Ge1 Pt4 V1 in P-6m2, biaxially strained by -1.2% in the (0001) plane by DFT (LDA) → net magnetization 0.17 μB/atom